## uncovered Cu(111) compared with a SiOCH surrogate, methylated amorphous SiO₂ carrying 2.8 Si-bound CH₃ and 1.4 OH per nm², initial uptake of bis(ethylcyclopentadienyl)ruthenium after the inhibitor tris(dimethylamino)(methyl)silane (100 Pa; a layer with a one-molecule gap in each cell wherever it stays, which leaves SiOCH with none), precursor at 10 Pa
transition-state theory on r²SCAN+rVV10 (no better than guessing on published processes) results
remark: this method missed its lab check on sticking probabilities; first steps on ideal surfaces, not a film's selectivity; one patch of a glass that a learned potential made; the slab may have a lower form; this approach missed its lab check on selectivity; uptake on Cu(111) may be too high; uptake on SiOCH may be too high
log10(R_Cu(111)/R_SiOCH) for uptake at 250 °C: 15.8
log10(R_Cu(111)/R_SiOCH) for uptake at 350 °C: 12.6